First-principles data

Q: What does AM05 give for WHfNa2O6 (R-3, no. 148)?
A: The relative permittivity εr (electronic contribution, averaged over directions) is 5.295, the zero-frequency electronic refractive index (directional average) is 2.301 and the refractive index difference ne − no is 0.029.

Task: estimate the HISS result for AlGa3InN5 (R3m, no. 160) (+0.8% biaxial strain in the (0001) plane).
Answer: calculated min. direct gap 2.860 eV, strain energy 2.078 meV per atom and half-trace of the in-plane stress tensor (compression negative) 3.504 GPa

Task: estimate the HSEsol result for AuPd2Pt (P4/mmm, no. 123) (on the lattice of PtPd2Cu).
Answer: calculated band gap 0.00 eV

Q: What does GFN1-xTB (tight binding) give for Ga6As5Sb (P3m1, no. 156)?
A: The G_VRH is 25.52 GPa, the Young's modulus (Voigt–Reuss–Hill average) is 66.50 GPa, the elastic stiffness c11 is 90.32 GPa, the elastic stiffness c12 is 45.16 GPa, the elastic stiffness c13 is 29.15 GPa and the elastic stiffness c33 is 118.9 GPa.

Q: What does r²SCAN+SOC give for YLaMg (I4mm, no. 107)?
A: The electronic density of states near the Fermi level (within about 0.4 eV) is 1.150 states/eV per atom and the alloy formation enthalpy from the P4/mmm parent compounds MgLa2 and MgY2 is 1.129 meV per atom.

Q: What does r2SCAN meta-GGA give for K3Bi3Te2SSe3 (Cm) (remark: without LO-TO splitting)?
A: The top zone-centre optical mode is 197 cm^-1.

Q: What does r2SCAN meta-GGA give for MgCd4Se5 (R3m) (remark: without LO-TO splitting)?
A: The top zone-centre optical mode is 301 cm^-1.

Task: estimate the PET-OMat-S+D3(BJ) (machine-learned potential) result for Hg2Te2Se3S (Cm, no. 8) (+0.75% biaxial strain in the (001) plane).
Answer: volume per atom 26.4 Å³/atom

Q: What does r2SCAN meta-GGA give for La2PtAg3 (Pmm2)?
A: The electronic density of states near the Fermi level (within about 0.4 eV) is 0.652 states/eV per atom and the maximum phonon frequency at Γ (simulation cell) is 166.6 cm^-1.

Q: What does DFT (PBEsol) give for In2AgZr (P4/mmm, no. 123) (remark: without LO-TO splitting)?
A: The top zone-centre optical mode is 199 cm^-1.

Q: What does MEAM (force field) give for Si3C (P-3m1, no. 164) (+1% uniaxial strain along [11-20])?
A: The strain energy is 0.864 meV per atom and the uniaxial stress (tension positive) is 1.846 GPa.

Q: What does optB88-vdW give for YVO4 (I41/amd)?
A: The calculated band gap is 2.82 eV.
Experimentally, it has a band gap of 3.7 eV (phosphor host, Eu activated).

Q: What does HSE06 hybrid DFT give for chalcopyrite BeSiN2 (I-42d) (+2% biaxial strain in the (110) plane)?
A: The calculated min. direct gap is 4.875 eV.

Q: What does HSE06 hybrid DFT give for In2Al2PBi3 (P3m1, no. 156)?
A: The formation energy is -0.08 eV atom⁻¹.

Task: estimate the HSE12s result for GaAuNi2 (P4/mmm, no. 123) (+2.4% biaxial strain in the (001) plane).
Answer: electronic density of states near the Fermi level (within about 0.2 eV) 0.199 states/eV per atom, Fermi-surface average of vF 5.340 10⁵ m/s, strain energy 7.089 meV per atom and half-trace of the in-plane stress tensor (compression negative) 3.377 GPa

Q: What does DFT (PBEsol) give for RuTa (P4/nmm, no. 129)?
A: The bulk resistivity at room temperature is 38.9 μΩ cm.

Task: estimate the HSE06 hybrid DFT result for In3Pt2 (C2/m).
Answer: calculated band gap 0.00 eV

Task: estimate the r²SCAN+rVV10 result for NiRh3 (P-6m2, no. 187) (remark: not the ground state; doubtful).
Answer: formation energy 0.10 eV atom⁻¹

Task: estimate the r2SCAN meta-GGA result for MgSO4 (I-4) (+1% uniaxial strain along [001]).
Answer: strain energy 0.049 meV per atom and uniaxial stress (tension positive) 0.174 GPa

Task: estimate the DFT (PBEsol) result for Al3Cu3Pt2 (P-62m, no. 189).
Answer: bulk resistivity at room temperature 11.6 μΩ cm

Task: estimate the MACE-MPA-0+D3(BJ) (machine-learned potential) result for cubic CaSiO3 perovskite (+2% uniaxial strain along [001]) (remark: without LO-TO splitting).
Answer: top zone-centre optical mode 750 cm^-1

Task: estimate the r²SCAN+D3(BJ) result for Mg2CdZnSe4 (I-42m).
Answer: formation energy -1.11 eV atom⁻¹

Q: What does r²SCAN+D3(BJ) give for HgB2C8N8 (P-3m1, no. 164) (remark: without LO-TO splitting)?
A: The top zone-centre optical mode is 2338 cm^-1.

Task: estimate the DFT-LDA result for ordered AlAs0.5Sb0.5 (P3m1, no. 156) (remark: doubtful: the gap is so narrow that the bands may be inverted).
Answer: me* 0.09 m0